First-principles data

[r²SCAN+U] LiTlCo2F8 (Cmmm, No. 65): net magnetic moment = 0.00 μB/atom
[r²SCAN+rVV10] (O2)PdF5 (P1, No. 1): net magnetic moment = 0.12 μB/atom
[r²SCAN+U] Mg14ZnNiO16 (P4/mmm, No. 123): net magnetic moment = 0.00 μB/atom
[r²SCAN+U] Cs3CrF6 (C2/m, No. 12): net magnetic moment = 0.30 μB/atom
[r²SCAN] LuCrPoO6 (P-31c, No. 163): net magnetic moment = 0.00 μB/atom
[r²SCAN+U+rVV10] Rb2MnPdBr6 (Fm-3m, No. 225): net magnetic moment = 0.30 μB/atom
[r²SCAN] SrLa2YFe (P4/mmm, No. 123): net magnetic moment = 0.00 μB/atom
[r²SCAN+U] NaCo2TeO6 (R3, No. 146): net magnetic moment = 0.30 μB/atom